At the PET-OMat-S (machine-learned potential) level, CuIn4MnSe8 [R3m] shows a Voigt–Reuss–Hill shear modulus of 17.65 GPa, a Young's modulus (Voigt–Reuss–Hill average) of 47.75 GPa, a single-crystal elastic constant C11 of 87.22 GPa, a single-crystal elastic constant C12 of 41.19 GPa, a single-crystal elastic constant C13 of 34.53 GPa and a single-crystal elastic constant C33 of 91.08 GPa.

According to PET-OMat-S+D3(BJ) (machine-learned potential), LaCdGeI [R-3m] has a Voigt–Reuss–Hill shear modulus of 12.66 GPa, a Young's modulus (Voigt–Reuss–Hill average) of 33.52 GPa, a single-crystal elastic constant C11 of 82.79 GPa, a single-crystal elastic constant C12 of 21.66 GPa, a single-crystal elastic constant C13 of 14.44 GPa and a single-crystal elastic constant C33 of 39.41 GPa.

According to PBEsol, Rb2LiCrH6 [P-3m1] has a Voigt–Reuss–Hill shear modulus of 9.98 GPa, a Young's modulus (Voigt–Reuss–Hill average) of 25.06 GPa, a single-crystal elastic constant C11 of 37.12 GPa, a single-crystal elastic constant C12 of 11.75 GPa, a single-crystal elastic constant C13 of -0.95 GPa and a single-crystal elastic constant C33 of 60.64 GPa.

According to SevenNet-0 (machine-learned potential), SbGaCl6 [R-3] has a Voigt–Reuss–Hill shear modulus of 14.79 GPa, a Young's modulus (Voigt–Reuss–Hill average) of 33.80 GPa, a single-crystal elastic constant C11 of 30.99 GPa, a single-crystal elastic constant C12 of -0.86 GPa, a single-crystal elastic constant C13 of 11.33 GPa and a single-crystal elastic constant C33 of 45.70 GPa.

At the MACE-MPA-0 (machine-learned potential) level, CrC (chromium monocarbide) [Fm-3m] shows a Voigt–Reuss–Hill shear modulus of 124.4 GPa, a Young's modulus (Voigt–Reuss–Hill average) of 333.6 GPa, a single-crystal elastic constant C11 of 556.4 GPa, a single-crystal elastic constant C12 of 246.4 GPa, a single-crystal elastic constant C44 of 107.3 GPa and a νH of 0.341.

According to PET-OMat-S (machine-learned potential), TaNbCr4Mo2 [P-4m2] has a Voigt–Reuss–Hill shear modulus of 81.45 GPa, a Young's modulus (Voigt–Reuss–Hill average) of 217.5 GPa, a single-crystal elastic constant C11 of 322.7 GPa, a single-crystal elastic constant C12 of 189.4 GPa, a single-crystal elastic constant C13 of 146.7 GPa and a single-crystal elastic constant C33 of 366.7 GPa.

According to MACE-MPA-0 (machine-learned potential), TlAgMnSnCl6 [R3] has a Voigt–Reuss–Hill shear modulus of 7.34 GPa, a Young's modulus (Voigt–Reuss–Hill average) of 20.33 GPa, a single-crystal elastic constant C11 of 45.27 GPa, a single-crystal elastic constant C12 of 26.25 GPa, a single-crystal elastic constant C13 of 22.43 GPa and a single-crystal elastic constant C33 of 36.14 GPa.

According to PBEsol, MgCd5Se2Te4 [P3m1] has a Voigt–Reuss–Hill shear modulus of 13.57 GPa, a Young's modulus (Voigt–Reuss–Hill average) of 36.90 GPa, a single-crystal elastic constant C11 of 62.98 GPa, a single-crystal elastic constant C12 of 36.39 GPa and a single-crystal elastic constant C13 of 30.65 GPa.

According to MEAM (force field), Mn2FeNi3 [P4/mmm] has a Voigt–Reuss–Hill shear modulus of 63.64 GPa, a Young's modulus (Voigt–Reuss–Hill average) of 169.3 GPa, a single-crystal elastic constant C11 of 291.2 GPa, a single-crystal elastic constant C12 of 79.75 GPa, a single-crystal elastic constant C13 of 123.5 GPa and a single-crystal elastic constant C33 of 261.8 GPa.

According to PET-OMat-S+D3(BJ) (machine-learned potential), Sr3Mg2Ag2As4 [P-3m1] has a Voigt–Reuss–Hill shear modulus of 33.86 GPa, a Young's modulus (Voigt–Reuss–Hill average) of 83.87 GPa, a single-crystal elastic constant C11 of 115.5 GPa, a single-crystal elastic constant C12 of 39.47 GPa, a single-crystal elastic constant C13 of 31.43 GPa and a single-crystal elastic constant C33 of 65.95 GPa.

At the r2SCAN level, Ca3Cu3As2Sb [P-62m] shows a Voigt–Reuss–Hill shear modulus of 44.58 GPa, a Young's modulus (Voigt–Reuss–Hill average) of 110.2 GPa, a single-crystal elastic constant C11 of 111.4 GPa, a single-crystal elastic constant C12 of 36.96 GPa, a single-crystal elastic constant C13 of 47.26 GPa and a single-crystal elastic constant C33 of 147.9 GPa.

At the PET-OMat-S (machine-learned potential) level, Ti5Ni3 [Im-3m] shows a Voigt–Reuss–Hill shear modulus of 30.63 GPa, a Young's modulus (Voigt–Reuss–Hill average) of 85.41 GPa, a single-crystal elastic constant C11 of 177.4 GPa, a single-crystal elastic constant C12 of 113.1 GPa, a single-crystal elastic constant C44 of 29.65 GPa and a νH of 0.394.